Simulation summary

Compound & Symmetry & Method & Atomic volume [Å³ per atom] \\
\hline
BaCuMn$_2$O$_6$ & No. 12 & GGA-PBE & 14.0 \\
Mg3ZnS4 & P-43m & HSE & 22.0 \\